| Crystal | Symmetry | Case | Theory | Remark | Atomic volume [A^3/atom] |
|---|---|---|---|---|---|
| Al1 Sc1 Si2 | P$\bar{3}$m1, trigonal | - | OFR2 | - | 17.6 |
| 1T-vanadium(IV) sulfide | P$\bar{3}$m1, trigonal | at 3 GPa | r2SCAN+D3(BJ) | - | 15.9 |
| S1 Se5 Ti3 | Cm, monoclinic | - | r2SCAN+D3(BJ) | - | 21.4 |
| B4 Hf3 | Immm, orthorhombic | at 5 GPa | HSEsol | - | 11.2 |
| wurtz-kesterite Ag$_{2}$ZnSiS$_{4}$ | - | at 1.5 GPa | HSE06 | - | 20.6 |
| MnFe7 | Im-3m | - | r2SCAN | doubtful | 12.1 |
| Bi1 Na1 O6 Sr1 Zr1 | F$\bar{4}$3m, cubic | - | PBEsol | - | 14.1 |
| Se3 Sn1 Te5 Ti3 | P3m1, trigonal | - | rev-vdW-DF2 | - | 26.5 |
| O3 Si1 Sn1 | R3m, rhombohedral | - | PBEsol | - | 10.0 |
| Co5 Ta1 | C2/m, monoclinic | - | HSE06 | doubtful | 12.8 |
| Pd5P | Cmme | - | PBEsol | - | 14.4 |
| MnRh2In | P4/mmm | +2% biaxial strain in the (001) plane | HSE06 | - | 15.7 |